DFT results

| crystal | symmetry | case | theory | remark | result |
|---|---|---|---|---|---|
| platinum ditelluride | P3̄m1 | +2.25% shear strain between [1-100] and [11-20] | HSEsol | - | lowest zone-center optical phonon frequency (negative if imaginary) 112.2 cm⁻¹ |
| BeCd₃Se₂Te₂ | Pmm2 | - | PET-OMat-S+D3(BJ) (machine-learned potential) | - | lowest zone-center optical phonon frequency (negative if imaginary) 23.83 cm⁻¹ |
| Ba₂GeSiN₄ | I4̄ | - | MACE-MPA-0+D3(BJ) (machine-learned potential) | - | lowest zone-center optical phonon frequency (negative if imaginary) 95.38 cm⁻¹ |
| barium monosilicide | Cmcm | - | PBEsol | - | lowest zone-center optical phonon frequency (negative if imaginary) 74.09 cm⁻¹ |
| ZrTiSnTe₆ | P3m1 | - | r2SCAN+D3(BJ) | - | lowest zone-center optical phonon frequency (negative if imaginary) 17.29 cm⁻¹ |
| Ti₃TaSn₂ | P3̄m1 | - | PET-MAD-S 1.6 (machine-learned potential) | - | lowest zone-center optical phonon frequency (negative if imaginary) 106.0 cm⁻¹ |
| V₂Ni₂PtPd | Pmm2 | - | HSE06 | - | lowest zone-center optical phonon frequency (negative if imaginary) 76.03 cm⁻¹ |
| TiSnS₂Te₂ | C2 | - | PET-OMat-S (machine-learned potential) | - | lowest zone-center optical phonon frequency (negative if imaginary) 20.89 cm⁻¹ |
| CaCr2As2 | P-3m1 | - | PBEsol | not the ground state | lowest zone-center optical phonon frequency (negative if imaginary) 106.7 cm⁻¹ |
| CaY₂Te₃ | P3̄m1 | - | PBEsol | - | lowest zone-center optical phonon frequency (negative if imaginary) 80.54 cm⁻¹; phonon-limited basal-plane resistivity at 300 K 42.91 μΩ·cm; c-axis electron-phonon resistivity at 300 K 158.5 μΩ·cm; electron-phonon coupling constant λ 0.427; electronic MFP λ_e (T = 300 K) 4.484 nm |
| InGaAl₂P₄ | P3m1 | - | PBEsol | - | lowest zone-center optical phonon frequency (negative if imaginary) 52.94 cm⁻¹; orientation-averaged phonon thermal conductivity at 300 K 31.06 W/(m K); phonon thermal conductivity κ_ph in the plane normal to c at 300 K 37.13 W/(m K); κ_ph ∥ c at 300 K 18.93 W/(m K); mean κ_lat of the monoisotopic crystal at T = 300 K 31.55 W/(m K) |
| In₂GaAl₃Sb₆ | C222 | - | r2SCAN | - | lowest zone-center optical phonon frequency (negative if imaginary) 47.97 cm⁻¹; orientation-averaged phonon thermal conductivity at 300 K 16.25 W/(m K); mean κ_lat of the monoisotopic crystal at T = 300 K 16.39 W/(m K) |